DFT results

crystal & case & functional & remark & binding energy with an adjacent molybdenum vacancy, positive when binding is favorable [eV] & activation energy offset from molybdenum self-diffusion by vacancy hopping (migration energy difference minus vacancy binding energy) [eV] \\
\hline
Pt_Mo substitutional defect in amorphous Mo$_2$C & site average & PBEsol on r2SCAN geometries & not checked against measurements; a learned potential made the glass; some hops differ from the host atom's; sites were chosen for an easy hop of the host's atom & 0.46 & -0.53 \\